Calculated properties

When a surface Ir atom (bonded to O and 9 Ir, and to Co of the adsorbate; 1.1 Å below the adsorbate-free surface's top heavy atom) beside reacted CoCp(CO)2 (split into C6H5CoO (on Ir) and CO (on Ir)) on Ir(111), with a quarter layer of O in fcc hollows (2×2) (coverage 0.98 per nm²) is calculated with PBEsol ΔSCF on r2SCAN+rVV10 geometries (remark: its lab check passed, but had no case like this; other products may be lower), the core-level Ir 4f7/2 binding energy (from the Fermi level, calibrated to one measured line) is 60.85 eV and the core-level Ir 4f7/2 binding-energy shift (relative to the substrate's own line) is 0.04 eV.